Ba2TiSnO6 [Fm-3m, cubic]
functional: r2SCAN
calculated minimum vertical band gap: 3.453 eV

Ni2CuIn [P4/mmm, tetragonal]
functional: LDA
ΔHf: -0.11 eV/atom

Fe7Al2 [P-3m1, trigonal], +1.2% biaxial strain parallel to (0001)
functional: r2SCAN
unit-cell parameter a: 4.145 Å
unit-cell parameter c: 7.429 Å
density: 6.683 g/cc
mean NN distance: 2.437 Å
smallest first-neighbour distance of iron: 2.389 Å
largest Fe–ligand distance in the first coordination shell: 2.937 Å

Mg2ZnO3 [I4/mmm, tetragonal], ε_[110] = -2.4%, uniaxial
functional: PBEsol
calculated bandgap: 2.31 eV

VTaNbC3 [P-3m1, trigonal]
functional: PBEsol
density of states within about 0.4 eV of the Fermi energy: 0.411 states/eV per atom
Hill-averaged shear modulus GH: 219.4 GPa
E_Hill: 537.0 GPa
c11: 601.2 GPa
c12: 172.3 GPa
c13: 201.2 GPa

rock-salt gallium telluride [Fm-3m, cubic], ε_[111] = -2%, uniaxial
functional: LDA
lowest Γ-point phonon frequency excluding acoustic modes (imaginary reported as negative): 92.33 cm^-1

Ga2Al4N3As3 [Cm, monoclinic]
functional: PBEsol
ΔHf: -0.47 eV/atom

Cs2Na2OAt2 [I4/mmm, tetragonal]
functional: SG4
remark: doubtful
average high-frequency dielectric constant: 3.720
mean long-wavelength refractive index: 1.929

Ba2Mg3Ge [R-3m, rhombohedral]
functional: PBEsol
density of states within about 0.2 eV of the Fermi energy: 0.694 states/eV per atom
Hill-averaged shear modulus GH: 18.91 GPa
E_Hill: 46.99 GPa
c11: 56.57 GPa
c12: 20.46 GPa
c13: 16.71 GPa

BaGa2PbO6 [R-3, rhombohedral]
functional: r2SCAN
ΔHf: -1.95 eV/atom

LaYNiCu [Amm2, orthorhombic]
functional: r2SCAN
unit-cell parameter a: 4.383 Å
lattice parameter b: 3.810 Å
unit-cell parameter c: 10.70 Å
density: 6.508 g/cc
mean NN distance: 2.771 Å

SrCo2Sn2 [I4/mmm, tetragonal]
functional: r2SCAN+rVV10
density of states within about 0.2 eV of the Fermi energy: 0.556 states/eV per atom

CaFe2O3 [Immm, orthorhombic]
functional: PBEsol
unit-cell parameter a: 3.099 Å
lattice parameter b: 4.500 Å
unit-cell parameter c: 9.216 Å
density: 5.162 g/cc
mean NN distance: 2.127 Å
average distance from Ca to its 6 nearest neighbors: 2.271 Å

ordered Mg0.5Cd0.5Se [P4/mmm, tetragonal]
functional: HSE06
volume: 21.9 A^3/atom

LiZrRhSn [F-43m, cubic], -0.75% biaxial strain parallel to (001)
functional: TPSSh
calculated bandgap: 1.76 eV

BeZnCd4Te6 [Cm]
functional: PBEsol
direction-averaged hole mass mh (harmonic mean): 0.224 m₀
Hill-averaged shear modulus GH: 17.88 GPa
E_Hill: 47.40 GPa
Poisson's ratio (Voigt–Reuss–Hill average): 0.325
longitudinal sound speed in the polycrystalline material: 3.443 km s⁻¹